{"formula": "interstitial H in amorphous In-Zn oxide (In:Zn = 1:1)", "case": "162-atom sample no. 1, Fermi level at the conduction band minimum, against ½H2", "xc": "r2SCAN", "remark": "a learned potential made the glass; not checked against measurements; the trap may ionise in a larger cell; includes a lasting rearrangement of the glass", "most-stable-site formation energy (charge -1, OH plus two adjacent trapped electrons) [eV]": -0.18}